Computed values

Calculations on an H on metal at an O vacancy holding two H (charge 0) in amorphous InGaZnO4 of low density (5.53 g/cm³) with HSE06 on r2SCAN geometries (remark: such values missed their lab check, which had only other elements; a learned potential made the glass; some sites aren't minima in HSE06; some sites include a lasting rearrangement of the glass) yield a ²H nuclear quadrupole coupling constant C_Q (mean absolute value, 16 sites) of 0.069 MHz, a min. absolute ²H QCC (C_Q, 16 sites) of 0.041 MHz, a highest absolute value of C_Q(²H) across 16 sites of 0.088 MHz, a standard deviation (1σ) of the magnitude of the ²H quadrupolar coupling constant C_Q over 16 sites of 0.012 MHz, a size of the quadrupole coupling C_Q of ²H (mean over the 3 sites where it's bonded to 1 Ga and 1 Zn) of 0.082 MHz and a size of the quadrupole coupling C_Q of ²H (mean over the 3 sites where it's bonded to 1 In) of 0.066 MHz.
With ωB97M-V//ωB97X-D3(BJ), we obtain for gaseous Ta(SiH3)Cl4 (name: tetrachloro(silyl)tantalum) an energy change of the cation on relaxation from the neutral geometry (with rearrangement) of -1.74 eV and an energy change on structural relaxation of the anion after vertical electron attachment of -0.47 eV.
With LDA on r2SCAN+rVV10 geometries, we obtain for a shorted capacitor of polar (Pca21) Hf0.5Zr0.5O2 (111) between Ru(0001) electrodes (6 cation planes thick, ordered alloy, hcp Ru strained to fit the film, abrupt single-domain model, polarization counted from cubic fluorite, with La in place of all the outermost cations and 1/2 O removed for each outermost cation at its top interface, at the bottom electrode) (remark: the same calculation in r2SCAN+rVV10 missed its lab check; includes any change in the interface's bonding) a change in electron Schottky barrier height on polarization reversal (P away from minus toward the electrode) of -0.19 eV.
With (RPA+rSE)@PBEsol//r2SCAN+rVV10, we obtain for the reaction OH(surface) + HCl(g) → Cl(surface) + H2O(g) on hydroxylated bixbyite Y<sub>2</sub>O<sub>3</sub>(111) [3.1 bridging OH nm⁻², 1.0 OH nm⁻² → Cl] (1.94 nm² cell) (remark: not checked against measurements; rSE may overbind here) a coverage-averaged reaction energy, 0 → this coverage of -0.95 eV.
Calculations on one CO molecule in amorphous carbon-doped silicon oxide (SiCOH) with a methyl/Si molar ratio of one third (represented by Si<sub>30</sub>C<sub>10</sub>O<sub>55</sub>H<sub>30</sub>) (at one cell's bottleneck, in a ring of 12 Si and 12 O atoms, centred 1.68 Å from the nearest atom of the undisturbed glass, closest contact O to H 2.33 Å) with PBE0-D3(BJ) on r2SCAN+rVV10 geometries (remark: not checked against measurements; the glass is a bond-switching model) yield a bottleneck energy of the easiest permeation path through the glass, relative to the permeant in vacuum of 0.34 eV and a percolation barrier for diffusion through the glass, measured from the deepest site of 0.59 eV.
With RPBE//r2SCAN+rVV10, we obtain for the reaction Mg(PEt3)* + PEt3(g) → Mg(PEt3)2* at a top Mg atom (originally bonded to 5 Cl) on (10-14) MgCl<sub>2</sub> (1.56 nm² cell) (remark: not checked against measurements; a state may be metastable) a reaction energy of the ligand uptake step of 1.10 eV.
Calculations on a surface P atom (bonded to 3 In, and to Hf of the adsorbate; 0.3 Å below the adsorbate-free surface's top heavy atom) beside the adsorbed product of the step Hf(NMe2)4 → Hf(NMe2)3* + NMe2* on bare InP(110) (coverage 0.68 per nm²) with r2SCAN on r2SCAN+rVV10 geometries (remark: the product may have lower forms) yield a P Bader charge (ground state) of -1.09 e and a Bader charge on core-ionised P, counting the hole's positive charge of -1.03 e.
With r²SCAN, we obtain for H_i in a-In-Ga-Zn-O (In:Ga:Zn = 2:1:3) (charge -1, as a hydroxyl whose O is bonded to Zn at 2.05 Å, Zn at 2.09 Å, In at 2.27 Å, with the next O 1.61 Å from H) (remark: a learned potential made the glass; this method's wavenumbers just missed their lab check) a harmonic vibrational frequency of the O-H stretch of 2729 1/cm, a length of the O–H bond of 1.014 Å and a H Bader charge of 0.60 e.
With PBEsol on HSE06 geometries, we obtain for H in an interstitial position (H<sub>i</sub>) in 2H-AlN (charge 0, spin 1/2, about C3v symmetry, nucleus: Al with 4 N at 1.88 to 1.90 Å, 3.69 Å from the atom with the most spin, mean of 3 alike) (remark: this charge is never the stable one; the isotropic part lacks core polarization) an isotropic hyperfine parameter a for ²⁷Al of 7.54 MHz and a ²⁷Al anisotropic hyperfine constant b (A∥ = a + 2b) of 0.65 MHz.
Calculations on a t-HfO<sub>2</sub> (100) slab in vacuum (P42/nmc, 5 cation layers) (indexed on a 3.6 × 3.6 × 5.2 Å cell, bare) with r2SCAN+rVV10 (remark: not checked against measurements) yield a tensile (+) or compressive (−) surface stress along the cell's 5.16 Å axis of -0.15 N/m, a surface stress component perpendicular to the 5.16 Å axis (positive in tension) of 7.50 N/m and a shear surface stress along the 5.16 Å cell edge (absolute value) of 0.02 N/m.
Calculations on the reaction SiHF3* → SiF3* + H* on Co/Si-terminated CoSi(100) with optB88-vdW//rev-vdW-DF2 (remark: the same calculation in rev-vdW-DF2 missed its lab check) yield an activation energy (E<sub>a</sub>) relative to the adsorbed reactant state of 0.21 eV and an energy of the activated complex relative to the reactant in the gas phase of -0.94 eV.
Calculations on gaseous Ge(OEt)2 (name: diethoxogermanium) with ωB97M-V//ωB97X-D3(BJ) yield a proportion of Ge 4p character in the extra electron's orbital in the optimised anion structure of 89 %, a proportion of O 2p character in the extra electron's orbital in the optimised anion structure of 6 % and a root-mean-square (RMS) radius of the orbital occupied by the extra electron in the geometry-optimized anion of 2.1 Å.
Calculations on Cl atom adsorbed on Rh(111) at a N precoverage of 6.0 nm⁻² (1.01 nm² cell) with rev-vdW-DF2 (remark: the layer has a lower arrangement that the search missed) yield a shortest Cl-Rh distance (adsorbate Cl, surface Rh) of 2.41 Å.
Calculations on the gas-phase dissociative ionization e⁻ + Htfac → CF3C(OH)CHCO⁺ + CH3 + 2 e⁻ (parent molecule: trifluoroacetylacetone (enol)) with PBE0-D3(BJ)//ωB97X-D3(BJ) yield a thermochemical threshold E<sub>th</sub>(0 K) of 10.74 eV.
With optB88-vdW//PBE0-D3(BJ), we obtain for the gas-phase reaction AlH2(EtCp) → AlH2(CH3) + cyclo[C(CH2)CHCHCHCH] (remark: not checked against measurements) a 298 K enthalpy of reaction of 138.7 kJ/mol.
Calculations on atomic Br adsorbed on Ru(0001), with a quarter layer of O in hcp hollows (2×2) (coverage 0.99 per nm²) with vdW-DF2 yield a shortest adsorbate–surface Br–Ru distance of 2.74 Å.